Task: estimate the DFT-HSE06 result for the S 2p3/2 core level of 8H-ZnS (P63mc).
Answer: binding energy from the valence band top 160.34 eV

Q: What does HSE06 + SOC give for mobile electrons in Lu₂ZrO₅ (Cmcm)?
A: The Seebeck coefficient at 600 K (doping 1e+18 per cm³) is -492 μV/K, the Seebeck coefficient at 600 K (doping 1e+19 per cm³) is -297 μV/K, the Seebeck coefficient at 600 K (doping 1e+20 per cm³) is -125 μV/K and the Seebeck coefficient at 600 K (doping 1e+21 per cm³) is -63 μV/K.

Q: What does r2SCAN+rVV10 give for Ca2MgAs2 (Cmc21)?
A: The highest mode slope is 7.7 cm-1/GPa, the highest mode Gruneisen parameter is 1.14, the least Gruneisen parameter of modes from 50 cm-1 is 0.2 and the bulk modulus is 46 GPa.

Task: estimate the r2SCAN+rVV10 and r2SCAN result for ordered CaTe₀.₅Se₀.₅ (R3̄m).
Answer: mean longitudinal polar phonon 30 meV

Q: What does DFT-r2SCAN give for ω-Zr (P6/mmm)?
A: The superconducting temperature at other mu star (0.10) is 3.0 K and the superconducting temperature at other mu star (0.16) is 1.1 K.

Task: estimate the HSE06 + SOC result for holes in Si₇C (P4̄3m).
Answer: highest power factor over relaxation time (300 K) 13 ×10¹⁰ W/(m K² s), highest power factor over relaxation time (600 K) 42 ×10¹⁰ W/(m K² s) and highest power factor over relaxation time (900 K) 87 ×10¹⁰ W/(m K² s)

Q: What does r2SCAN and r2SCAN+rVV10 give for BaGaSbS₄ (P2₁/m)?
A: The highest polar longitudinal frequency is 419 cm-1.

Task: estimate the HSE06 + SOC result for holes in CaSc2Se4 (P2/m).
Answer: highest power factor over relaxation time (with a coefficient of at least 100 microvolt per K, 300 K) 3.2 ×10¹⁰ W/(m K² s) and highest power factor over relaxation time (with a coefficient of at least 100 microvolt per K, 600 K) 13 ×10¹⁰ W/(m K² s)

Q: What does DFT-HSE06 give for LiClO₄·H₂O (C2/c)?
A: The electronic permittivity is 2.23, the refractive index is 1.49, the birefringence is 0.030, the reflectance below the gap is 0.039 and the electronic polarisability is 6.29 Å³ per formula unit.

Task: estimate the r2SCAN+U result for Y₂ZnMnO₆ (P2₁/c).
Answer: rms displacement at 298 K (Y, a) 0.069 Å, rms displacement at 298 K (Y, b) 0.062 Å, rms displacement at 298 K (Y, c) 0.070 Å, rms displacement at 298 K (Zn, a) 0.074 Å, rms displacement at 298 K (Zn, b) 0.074 Å and rms displacement at 298 K (Zn, c) 0.069 Å

Q: What does r2SCAN+U+rVV10 give for FeBr₃ (R3̄)?
A: The vibrational free energy (50 K) is 23 meV/atom, the vibrational free energy (100 K) is 17 meV/atom, the vibrational free energy (200 K) is -9 meV/atom, the vibrational free energy (298 K) is -46 meV/atom, the vibrational free energy (600 K) is -202 meV/atom and the vibrational free energy (1000 K) is -470 meV/atom.

Task: estimate the r2SCAN+rVV10 and HSE06 result for CuMn2InSe4 (I-42m) (remark: signs depend on the cell's orientation).
Answer: piezoelectric strain coefficient (d14) 4.2 pC/N and piezoelectric strain coefficient (d36) 5.7 pC/N

Task: estimate the r2SCAN + SOC result for lautite (CuAsS) (Pnma) (remark: The undoped crystal's own electrons and holes change the coefficient by 10 μV/K or more up to 10¹⁹ per cm³ at 300 K, up to 10²⁰ at 600 K and up to 10²⁰ at 900 K, and the second set's often at heavier doping and lower temperature too. Those values, of which some even have their sign reversed, hang on the overlap, and on giving electrons and holes the same relaxation time. r2SCAN can close a real gap. HSE06 gives these bands a gap of 0.57 eV).
Answer: undoped Seebeck coefficient (300 K) -54 μV/K, undoped Seebeck coefficient (600 K) -67 μV/K and undoped Seebeck coefficient (900 K) -61 μV/K

Q: What does DFT-r2SCAN give for alpha-WB (I41/amd)?
A: The mean linear thermal expansion (100 K) is 2.6 ppm/K, the mean linear thermal expansion (200 K) is 4.3 ppm/K, the mean linear thermal expansion (300 K) is 5.4 ppm/K, the mean linear thermal expansion (400 K) is 6.0 ppm/K, the mean linear thermal expansion (500 K) is 6.3 ppm/K and the mean linear thermal expansion (700 K) is 6.7 ppm/K.
When WB (I41/amd) is measured, the linear thermal expansion coefficient is 6.9 10⁻⁶/K (ceramic).

Q: What does DFT-r2SCAN give for beta′-Mg₉Si₅ (at 300 K)?
A: The median free path (heat carriers) is 21 nm, the median speed (heat carriers) is 4.2 km/s and the median lifetime (heat carriers) is 4.1 ps.

Q: What does DFT-r2SCAN give for Nd₃TaO₇ (C222₁) (at 300 K)?
A: The median free path (heat carriers) is 26 nm, the median speed (heat carriers) is 2.8 km/s and the median lifetime (heat carriers) is 9.6 ps.